According to r²SCAN with HSE06 band edges, crystalline Hf3YC4/amorphous ZrO2, with 7 interfacial O atoms per nm² (remark: a learned potential made the glass; doubtful) has a hole Schottky barrier of 3.979 eV.

According to r²SCAN+rVV10, Ru(0001) on Sc-ended ScB2(11−21) (aluminium diboride structure) has a reversible work per unit area to separate the interface into two free surfaces of 3.38 J/m^2, a W_adh (upper limit 2 × metal surface energy) of 3.38 J/m^2, a Young–Dupré contact angle of 88 deg and an equilibrium interface separation deq of 1.78 angstrom.

According to r²SCAN+rVV10, ScNi2(110) [Fd-3m] deposited on LaAlO3(110) [Pm-3m] has a shortest interfacial contact distance of 1.83 angstrom and an interface dipole of 0.94 eV.

According to r²SCAN+rVV10 with HSE06 band edges, CdZnTe2(100) [P-4m2] [zincblende (110)] covered by AlInP2(112) [P-4m2] [zincblende (110)] has a VBO (film relative to the substrate) of -0.26 eV and a CBO (film relative to the substrate) of 0.40 eV.

At the r²SCAN+rVV10 level, BaSe(100) [Fm-3m] deposited on HfO2(001) [Pbca] shows a work per unit area to separate the interface into two free surfaces of 0.95 J/m^2, a shortest interfacial contact distance of 2.58 angstrom and an interface dipole of -2.09 eV.

According to dielectric-dependent PBE0, amorphous Ge0.9Zr0.1O2 on top of 4H-SiC (remark: a learned potential made the glass) has a calculated Eg (insulator) of 6.524 eV.

At the r²SCAN+rVV10 level, Fm-3m BaO(100) on R-3m Th3N4(0001) shows a work per unit area to separate the interface into two free surfaces of 0.79 J/m^2, a shortest interfacial contact distance of 2.24 angstrom and an interface dipole of -2.03 eV.

At the r²SCAN+rVV10 level, Pm-3m PrB6(111) on P63/mmc MoSe2(0001) (remark: this method failed a lab check: work of separation) shows a work per unit area to separate the interface into two free surfaces of 0.44 J/m^2.

According to r²SCAN+rVV10, KPrTe2(10-11) [R-3m] deposited on InAs(110) [F-43m] has a work per unit area to separate the interface into two free surfaces of 0.37 J/m^2, a shortest interfacial contact distance of 2.88 angstrom and an interface dipole of -0.92 eV.

At the r2SCAN meta-GGA level, Mo solute in Cu at 750 K shows a GB segregation free energy of -0.431 eV, an E_seg at the most stable site of -0.563 eV and a volume change per dissolved impurity atom of 5.629 Å3.

At the r²SCAN+rVV10 level, FeRh(110) [Pm-3m] deposited on Ni3Si(110) [Pm-3m] shows a work per unit area to separate the interface into two free surfaces of 4.54 J/m^2, a shortest interfacial contact distance of 2.33 angstrom and an interfacial contact potential of 0.39 eV.

According to HSE06 hybrid DFT, BP(111)A [F-43m] covered by GaN(111)B [F-43m], fit 4 (remark: not checked against measurements) has a VBO (film relative to the substrate) of -2.08 eV and a CBO (film relative to the substrate) of -1.01 eV.